r2SCAN meta-GGA run on Cu3(PO4)2 (P-1) finished: mean on site force constant (Cu) = 201 N/m, mean on site force constant (P) = 943 N/m, mean on site force constant (O) = 343 N/m
r2SCAN meta-GGA run on PrBi2O4Br (P4/mmm) finished: mean on site force constant (Pr) = 203 N/m, mean on site force constant (Bi) = 194 N/m, mean on site force constant (O) = 142 N/m, mean on site force constant (Br) = 31 N/m
r2SCAN meta-GGA run on Cs2Ti(IO3)6 (R-3) finished: mean on site force constant (Cs) = 43 N/m, mean on site force constant (Ti) = 311 N/m, mean on site force constant (I) = 593 N/m, mean on site force constant (O) = 210 N/m
r2SCAN meta-GGA run on Ni4Pt (I4/m) finished: mean on site force constant (Ni) = 145 N/m, mean on site force constant (Pt) = 224 N/m
r2SCAN+rVV10 run on Ca2SnTe3 (calcium tin telluride) (Immm) finished: mean on site force constant (Ca) = 61 N/m, mean on site force constant (Sn) = 43 N/m, mean on site force constant (Te) = 65 N/m
r2SCAN meta-GGA run on SrMgIn3 (I-4m2) finished: mean on site force constant (Sr) = 38 N/m, mean on site force constant (Mg) = 54 N/m, mean on site force constant (In) = 78 N/m
r2SCAN meta-GGA run on AuBe5-type ZrCu5 finished: mean on site force constant (Zr) = 117 N/m, mean on site force constant (Cu) = 125 N/m
r2SCAN meta-GGA run on hexagonal FeGe (P6/mmm) finished: mean on site force constant (Fe) = 169 N/m, mean on site force constant (Ge) = 126 N/m
r2SCAN meta-GGA run on PdBi intermetallic (P63/mmc) finished: mean on site force constant (Pd) = 80 N/m, mean on site force constant (Bi) = 90 N/m
r2SCAN meta-GGA run on Rb2Cu(H2P2O7)2·2H2O (P-1) finished: mean on site force constant (Rb) = 30 N/m, mean on site force constant (Cu) = 197 N/m, mean on site force constant (H) = 225 N/m, mean on site force constant (P) = 1039 N/m, mean on site force constant (O) = 413 N/m
r2SCAN meta-GGA run on Mn3RhS6 (R-3) finished: mean on site force constant (Mn) = 125 N/m, mean on site force constant (Rh) = 169 N/m, mean on site force constant (S) = 117 N/m
r2SCAN+rVV10 run on AgCuAl2Te4 (silver copper aluminum telluride) (I-42m) finished: mean on site force constant (Ag) = 63 N/m, mean on site force constant (Cu) = 70 N/m, mean on site force constant (Al) = 127 N/m, mean on site force constant (Te) = 127 N/m
r2SCAN meta-GGA run on V5S8 (vanadium sulfide) (C2/m) finished: mean on site force constant (V) = 170 N/m, mean on site force constant (S) = 151 N/m
r2SCAN+rVV10 run on ordered AgInTe1.5Se0.5 (C2) finished: mean on site force constant (Ag) = 50 N/m, mean on site force constant (In) = 118 N/m, mean on site force constant (Te) = 110 N/m, mean on site force constant (Se) = 112 N/m
r2SCAN+rVV10 run on CmHCl2 (R3m) finished: mean on site force constant (Cm) = 187 N/m, mean on site force constant (H) = 73 N/m, mean on site force constant (Cl) = 74 N/m
r2SCAN+rVV10 run on 3R-MoS2 (R3m) finished: mean on site force constant (Mo) = 420 N/m, mean on site force constant (S) = 210 N/m
r2SCAN meta-GGA run on Mg4Se3S (Pm-3m) finished: mean on site force constant (Mg) = 65 N/m, mean on site force constant (Se) = 101 N/m, mean on site force constant (S) = 75 N/m
r2SCAN meta-GGA run on SrIrTeO6 (P-31c) finished: mean on site force constant (Sr) = 96 N/m, mean on site force constant (Ir) = 655 N/m, mean on site force constant (Te) = 637 N/m, mean on site force constant (O) = 225 N/m
r2SCAN meta-GGA run on CuHg2BS4 (I-4) finished: mean on site force constant (Cu) = 61 N/m, mean on site force constant (Hg) = 67 N/m, mean on site force constant (B) = 198 N/m, mean on site force constant (S) = 162 N/m
r2SCAN meta-GGA run on ScSi4B18C (C2/m) finished: mean on site force constant (Sc) = 62 N/m, mean on site force constant (Si) = 287 N/m, mean on site force constant (B) = 347 N/m, mean on site force constant (C) = 410 N/m
r2SCAN meta-GGA run on CaVOSe2 (C2/m) finished: mean on site force constant (Ca) = 88 N/m, mean on site force constant (V) = 162 N/m, mean on site force constant (O) = 173 N/m, mean on site force constant (Se) = 98 N/m
r2SCAN+rVV10 run on ordered CuGa0.5Al0.5Te2 (I-42m) finished: mean on site force constant (Cu) = 75 N/m, mean on site force constant (Ga) = 122 N/m, mean on site force constant (Al) = 131 N/m, mean on site force constant (Te) = 135 N/m
r2SCAN meta-GGA run on Ca2ZnMoO6 (calcium zinc molybdenum oxide) (P21/c) finished: mean on site force constant (Ca) = 122 N/m, mean on site force constant (Zn) = 127 N/m, mean on site force constant (Mo) = 553 N/m, mean on site force constant (O) = 192 N/m
r2SCAN meta-GGA run on CoZr2S4 (cobalt zirconium sulfide) (Cm) finished: mean on site force constant (Co) = 132 N/m, mean on site force constant (Zr) = 166 N/m, mean on site force constant (S) = 152 N/m